Simulation summary

Calculations on an I substitutional on Te (ITe) (site 1 of 3) in Zn7S4Te3 [R3m] (1 of 9 replaced) with HSE06 yield a calculated energy separation between the highest filled and lowest empty states of 0.000 eV. Calculations on an Au substitutional on Sn (AuSn) in 2H-SnS2 (1 of 9 replaced) with HSE06 yield a calculated energy separation between the highest filled and lowest empty states of 0.000 eV. Calculations on a Ge substitutional on P (GeP) (site 2 of 2) in ordered Ga0.5Al2.5N2P [Cm] (1 of 8 replaced) with r2SCAN+rVV10 yield a calculated energy separation between the highest filled and lowest empty states of 0.000 eV. With LDA, we obtain for SnCdRb2 [Cmcm] a calculated energy separation between the highest filled and lowest empty states of 0.104 eV. With HSE06, we obtain for CoMgF4 [Cmmm] (biaxially strained by +1% in the (001) plane (tetragonal {001})) a calculated energy separation between the highest filled and lowest empty states of 4.932 eV and a largest on-site spin moment of 2.658 μ_B. With optB88-vdW, we obtain for a neutral Sn vacancy (next to 1 Ge and 3 Si) in Sn2Ge5Si9 [P1] (32-atom cell) a calculated energy separation between the highest filled and lowest empty states of 0.000 eV. With HSE12, we obtain for an As substitutional on Si (AsSi) in high-pressure clinoenstatite (MgSiO3) (1 of 8 replaced) a calculated energy separation between the highest filled and lowest empty states of 2.583 eV, a total spin magnetic moment of the cell of 1 μ_B and a largest on-site spin moment of 0.265 μ_B. With r²SCAN, we obtain for a neutral Si-on-Ge antisite defect (SiGe) (site 5 of 5) in ordered Si0.5Ge0.3125Sn0.1875 [P3m1] (supercell size: 64 atoms) a calculated energy separation between the highest filled and lowest empty states of 0.000 eV. With LDA, we obtain for a Cd substitutional on Sb (CdSb) (site 4 of 6) in InBiSb6Te12 [P1] (1 of 12 replaced) a calculated energy separation between the highest filled and lowest empty states of 0.000 eV. Calculations on a Sb substitutional on Si (SbSi) in hexagonal WSi2 (1 of 18 replaced) with r²SCAN yield a calculated energy separation between the highest filled and lowest empty states of 0.000 eV. With GGA-PBEsol, we obtain for a Ni substitutional on Li (NiLi) in a sheet of LiH2N (8.33% Ni-doped) a calculated energy separation between the highest filled and lowest empty states of 0.136 eV. Calculations on a neutral H interstitial in Ga3NPAs [P3m1] (48-atom cell) with HSE06 yield a calculated energy separation between the highest filled and lowest empty states of 0.000 eV. With GGA-PBEsol, we obtain for Sn4Si3Ge5 [P3m1] a calculated energy separation between the highest filled and lowest empty states of 0.000 eV. With GGA-PBEsol, we obtain for a N substitutional on Ge (NGe) (site 1 of 6) in ordered Sn0.2Ge0.6Si0.2 [Cm] (1 of 18 replaced) a calculated energy separation between the highest filled and lowest empty states of 0.000 eV. With r2SCAN+SOC, we obtain for Cu2HgSiSe2Te2 [C2] a calculated energy separation between the highest filled and lowest empty states of 0.141 eV. With r2SCAN0, we obtain for a Cr substitutional on vanadium (Cr_V) in V2CaO6 [C2/m] (1 of 6 replaced) a calculated energy separation between the highest filled and lowest empty states of 4.428 eV, a total spin magnetic moment of the cell of 1 μ_B and a largest on-site spin moment of 0.906 μ_B. Calculations on a neutral Se vacancy (VSe) (site 4 of 7) in ordered Sn0.25Ge0.75Se0.875Te0.125 [Pm] (supercell size: 32 atoms) with rVV10 yield a calculated energy separation between the highest filled and lowest empty states of 0.057 eV. With HISS, we obtain for a neutral O vacancy (VO) (site 2 of 4) in BiNiLaBaO6 [Cm] (supercell size: 30 atoms) a calculated energy separation between the highest filled and lowest empty states of 1.089 eV. Calculations on Mg substituting for Na in juangodoyite Na2CuC2O6 [P21/c] (1 in 8) with HSE12s yield a calculated energy separation between the highest filled and lowest empty states of 1.006 eV, a total spin magnetic moment of the cell of 3 μ_B and a largest on-site spin moment of 0.820 μ_B. With rVV10, we obtain for a Ti substitutional on Bi (TiBi) (next to 3 Bi) in Bi3Te2S [P-3m1] (1 of 18 replaced) (remark: doubtful: the moment doesn't fit the electron count, so bands are partly filled on this k-mesh) a calculated energy separation between the highest filled and lowest empty states of 0.000 eV. With HISS, we obtain for Rh2BaF12 [P-1] a calculated energy separation between the highest filled and lowest empty states of 3.079 eV and a largest on-site spin moment of 1.220 μ_B. Calculations on wurtzite InAs with WC yield a calculated energy separation between the highest filled and lowest empty states of 0.000 eV. Calculations on a neutral Sb vacancy (site 1 of 5) in In7P2Sb5 [Cm] (42-atom cell) with r²SCAN yield a calculated energy separation between the highest filled and lowest empty states of 0.000 eV. Calculations on an In substitutional on Hg (InHg) (next to 1 S, 1 Se and 2 Te) in ordered HgS0.25Se0.5Te0.25 [P1] (1 of 16 replaced) with HSE06 yield a calculated energy separation between the highest filled and lowest empty states of 0.000 eV.